Calculated properties

| Compound | Case | Theory | Remark | ½[ε(q+1/q) − ε(q/q−1)], positive if this form is never stable, counting only the hydride at -1 [eV] |
|---|---|---|---|---|
| amorphous indium gallium zinc oxide with an atomic ratio of In:Ga:Zn = 2:2:1 | interstitial H (charge 0; as H on metal; nearest metals Zn at 2.0 Å, Zn at 2.1 Å, Ga at 2.8 Å, Zn at 2.9 Å and Ga at 3.0 Å) | DFT-HSE06 | not checked against measurements; a learned potential made the glass | 1.79 |